{"formula": "V4SiO6", "sg": "Pnma, #62", "xc": "r2SCAN+U", "total magnetic moment per atom [μ_B/atom]": 0.0}
{"formula": "LaBaH2OCl", "sg": "P4/nmm, #129", "xc": "r2SCAN+rVV10", "total magnetic moment per atom [μ_B/atom]": 0.0}
{"formula": "ordered SnTe0.75Se0.25", "sg": "Pm-3m, #221", "xc": "r2SCAN+rVV10", "ρ [g/cm³]": 6.36, "energy above the convex hull of competing phases [meV per atom]": 36, "E_coh per atom [eV per atom]": 3.31, "density of states at the Fermi energy [per eV per atom]": 0.03}
{"formula": "YGeTe3", "sg": "C2/m", "xc": "r2SCAN", "total magnetic moment per atom [μ_B/atom]": 0.0}
{"formula": "ZnCu22Yb6", "sg": "R3m, #160", "xc": "r2SCAN", "bulk modulus K [GPa]": 95}
{"formula": "Hf8CsN10", "sg": "P21/m, #11", "xc": "r2SCAN+rVV10", "ρ [g/cm³]": 10.32, "E_coh per atom [eV per atom]": 7.22, "density of states at the Fermi energy [per eV per atom]": 0.14}
{"formula": "Rb3Na2CuSb2", "sg": "R-3m", "xc": "HSE06", "calculated Eg [eV]": 1.5}
{"formula": "Mo2NaO5", "sg": "C2/m, #12", "xc": "r2SCAN", "ρ [g/cm³]": 5.17, "energy above the convex hull of competing phases [meV per atom]": 148, "E_coh per atom [eV per atom]": 5.34, "density of states at the Fermi energy [per eV per atom]": 0.21}
{"formula": "IrCu6O8", "sg": "P-1, #2", "xc": "r2SCAN", "shear modulus [GPa]": 43, "Young's modulus (Y) [GPa]": 115}
{"formula": "Ti3O5", "sg": "C2/m", "case": "(301) surface", "xc": "r2SCAN", "surface energy [J/m²]": 1.1}
{"formula": "LaSiN2", "sg": "Cmce", "xc": "r2SCAN", "shear modulus [GPa]": 60, "Young's modulus (Y) [GPa]": 157}
{"formula": "Zn3Pt", "sg": "I4/mmm, #139", "xc": "r2SCAN", "average volume per atom [Å³/atom]": 14}
{"formula": "Na2CaAl2SiO4(PO4)2", "sg": "Ibca", "xc": "r2SCAN", "average volume per atom [Å³/atom]": 10}
{"formula": "Mg22ScY6", "sg": "R3m, #160", "xc": "r2SCAN", "bulk modulus K [GPa]": 43}
{"formula": "Nb2BiS4", "sg": "C2/m, #12", "xc": "r2SCAN+rVV10", "total magnetic moment per atom [μ_B/atom]": 0.0}
{"formula": "Cs3Bi2Ta3O12", "sg": "C2/m", "xc": "r2SCAN+rVV10", "average volume per atom [Å³/atom]": 20}